Simulation summary

When PbCd<sub>2</sub>Te<sub>3</sub> in Imm2, no. 44 is calculated with PBEsol, the a is 4.631 Å, the unit-cell edge length b is 14.52 Å, the cell length c is 6.724 Å, the density is 5.986 g/cc and the avg. NN distance r<sub>NN</sub> is 2.847 Å.